{"compound": "Ti4CrC2N3", "space_group": "R3m", "system": "F substituting for N (site 1 of 3), 1 in 12", "method": "r2SCAN+rVV10", "density of states within about 0.4 eV of the Fermi level [states/eV per atom]": 0.303, "spin polarisation near the Fermi level [%]": -11.62, "largest spin moment on one atom [μB]": 2.433}
{"compound": "Mg4SnSb", "space_group": "P4/mmm, no. 123", "system": "neutral Sb-on-Sn antisite, 48-site supercell", "method": "HSE", "remark": "doubtful", "density of states within about 0.4 eV of the Fermi level [states/eV per atom]": 0.370}
{"compound": "Sc3HfO6", "space_group": "P21/m", "method": "GGA-PBEsol", "density of states within about 0.4 eV of the Fermi level [states/eV per atom]": 0.172, "shear modulus (Hill average) [GPa]": 93.63, "Young's modulus (Hill average) [GPa]": 243.3, "Poisson's ratio (Hill average)": 0.299, "longitudinal speed of sound in a polycrystal [km/s]": 7.213, "transverse speed of sound in a polycrystal [km/s]": 3.861}
{"compound": "Sr2Pd4ZnSi3", "space_group": "P-4m2, no. 115", "system": "Sb-for-Si substitution (4-fold site), substituted fraction x = 1/12", "method": "r2SCAN+rVV10", "density of states within about 0.4 eV of the Fermi level [states/eV per atom]": 0.458}
{"compound": "Ca2IrRhGe4", "space_group": "Amm2, no. 38", "system": "Al-for-Ge substitution (next to 1 Ge, 2 Ir and 1 Rh), substituted fraction x = 1/16", "method": "HSE", "density of states within about 0.4 eV of the Fermi level [states/eV per atom]": 0.323}
{"compound": "W7Mo", "space_group": "Im-3m", "system": "neutral W-on-Mo antisite, 32-atom cell", "method": "HSE", "density of states within about 0.4 eV of the Fermi level [states/eV per atom]": 0.331}
{"compound": "Ba6PdAu2Ag", "space_group": "R3", "system": "neutral Au vacancy (next to 6 Ba and 1 Pd), 30-atom cell", "method": "r²SCAN", "density of states within about 0.4 eV of the Fermi level [states/eV per atom]": 0.730}
{"compound": "Zr5Sb3Se", "space_group": "P6_3/mcm, no. 193", "method": "BLYP", "density of states within about 0.4 eV of the Fermi level [states/eV per atom]": 0.605}
{"compound": "Ti5Si3", "space_group": "P6_3/mcm, no. 193", "system": "Ni-for-Ti substitution (15-fold site), substituted fraction x = 1/20", "method": "GGA-PBEsol", "density of states within about 0.4 eV of the Fermi level [states/eV per atom]": 0.739}
{"compound": "Sr2IrGaO6", "space_group": "C2/m", "method": "vdW-DF2", "density of states within about 0.4 eV of the Fermi level [states/eV per atom]": 0.515, "spin polarisation near the Fermi level [%]": -17.93, "largest spin moment on one atom [μB]": 0.642}
{"compound": "Nb4N5", "space_group": "I4/m, no. 87", "method": "AM05", "density of states within about 0.4 eV of the Fermi level [states/eV per atom]": 0.243}
{"compound": "orthorhombic PtSi", "system": "Zr-for-Pt substitution, x_Zr = 12.5%", "method": "HSE", "density of states within about 0.4 eV of the Fermi level [states/eV per atom]": 0.278}
{"compound": "alpha′-Ag3In", "space_group": "Pm-3m, no. 221", "method": "r²SCAN", "density of states within about 0.4 eV of the Fermi level [states/eV per atom]": 0.286}
{"compound": "AuAg2Sn", "space_group": "I-4m2, no. 119", "system": "In-for-Ag substitution (site 1 of 2), substituted fraction x = 1/16", "method": "HISS", "density of states within about 0.4 eV of the Fermi level [states/eV per atom]": 0.274}
{"compound": "Y5CS5", "space_group": "C2/m, no. 12", "method": "HISS", "density of states within about 0.4 eV of the Fermi level [states/eV per atom]": 0.176}
{"compound": "NbPtSi", "space_group": "Pnma, no. 62", "system": "Co-for-Pt substitution, x_Co = 25%", "method": "M06-SX", "density of states within about 0.4 eV of the Fermi level [states/eV per atom]": 0.302}